Simulation summary

[r²SCAN] YMo5 (space group P21/m): atomic volume = 18.1 Å³/atom
[r²SCAN] Co4Ga3 (space group I4/mmm): ρ_calc = 9.03 g cm⁻³, decomposition energy ΔEd (compound minus competing phases) = 30 meV/atom, cohesive energy = 4.05 eV per atom, DOS at the Fermi level = 0.53 per eV per atom
[r²SCAN] SrTiInSi2 (space group P2_1/m, #11): ρ_calc = 4.71 g cm⁻³, decomposition energy ΔEd (compound minus competing phases) = 73 meV/atom, cohesive energy = 4.20 eV per atom, DOS at the Fermi level = 0.26 per eV per atom
[r2SCAN+rVV10] Si2O3NH (space group R3m): incompressibility = 25 GPa
[r²SCAN] AlGe3N5 (space group Pna2_1, #33): formation enthalpy = -0.38 eV per atom
[G0W0@r2SCAN (with r2SCAN's spin-orbit coupling added)] Rb2YSbS4 (space group R-3m): calculated lowest direct G₀W₀ quasiparticle gap including SOC = 2.43 eV, calculated minimum direct gap minus fundamental gap from G0W0 with spin-orbit coupling = 0.62 eV
[HSE06 fit to orders, Monte Carlo] Fe2O3 (space group Imma, #74), transition: Curie: TC (HSE06, energy mapping) = 779 K [expt.: Fe2O3 (phase not stated): Curie temperature 948 K (ferrimagnetic form)]
[r²SCAN] RbK3(SeS)(CO3) (space group P3m1): ρ_calc = 2.54 g cm⁻³, decomposition energy ΔEd (compound minus competing phases) = 44 meV/atom, cohesive energy = 4.04 eV per atom
[HSEsol] Cs2CuInCl6 (space group Fm-3m): atomic volume = 25.9 Å³/atom
[r²SCAN] NaCa2YFe2Nb2O12 (space group Cc, #9), (310) facet (remark: may be polar): surface energy σ = 1.16 J/m²
[r²SCAN] Zn4MoN4 (space group P2_1, #4): atomic volume = 12.7 Å³/atom
[r²SCAN] Ga5Ge2 (space group C2/m): ρ_calc = 5.62 g cm⁻³, decomposition energy ΔEd (compound minus competing phases) = 42 meV/atom, cohesive energy = 3.09 eV per atom, DOS at the Fermi level = 0.17 per eV per atom
[r2SCAN+rVV10] ScPtAs (space group F-43m, #216): formation enthalpy = -1.24 eV per atom
[GGA-PBEsol] Ba2Fe3IrAs4 (space group C222), (131) surface, no spin: surface energy σ = 1.11 J/m²
[HSE] BaSrCu2S3 (space group P2_1, #4): atomic volume = 22.3 Å³/atom
[r²SCAN] Cu3Ga (space group Pmmn, #59), spin polarisation off: atomic volume = 12.1 Å³/atom
[r²SCAN] YCr (space group P6/mmm, #191): largest local moment = 2.84 Bohr magnetons, μ0M = 0.00 T, magnitude of the spin polarisation P at the Fermi energy = 0.00 %, lowest energy among non-FM spin configurations, referenced to FM = -351 meV per magnetic atom
[r2SCAN+rVV10] ScAlNb2Te6 (space group Cm, #8): formation enthalpy = -0.72 eV per atom
[r2SCAN+rVV10] CoPt2IrTe6 (space group Pmn2_1, #31): formation enthalpy = -0.29 eV per atom
[r2SCAN+U] CaFeRuO4 (space group P2_1/c, #14): largest local moment = 3.91 Bohr magnetons, lowest energy among non-FM spin configurations, referenced to FM = -23 meV per magnetic atom
[r²SCAN] SrC2 (space group C2/m): ρ_calc = 3.23 g cm⁻³, cohesive energy = 5.81 eV per atom [expt.: SrC2 (I4/mmm): density 3.19 g/cm³ (pycnometry)]
[r²SCAN] Y2Sc3Ni3 (space group P2_1/c, #14) (remark: the magnetic order is undecided): largest local moment = 0.10 Bohr magnetons, μ0M = 0.04 T, magnitude of the spin polarisation P at the Fermi energy = 10 %, lowest energy among non-FM spin configurations, referenced to FM = 3 meV per magnetic atom
[r2SCAN+U] Fe3CrMo2O12 (space group P-1, #2): magnetic moment per atom = 0.00 μB/atom
[r²SCAN] FeNi2Ge3 (space group Pnma, #62): modulus of rigidity (G) = 71 GPa, Young's modulus E = 182 GPa